{"formula": "Sn2Ta2S7Se", "sg": "P3m1", "case": "+0.75% uniaxial deformation along [11-20]", "xc": "LDA", "electronic density of states near the Fermi level (within about 0.4 eV) [states/eV per atom]": 0.321}
{"formula": "Mg2KCsAs2", "sg": "P4mm", "xc": "vdW-DF2", "directionally averaged hole effective mass (harmonic mean) [m_e]": 0.656}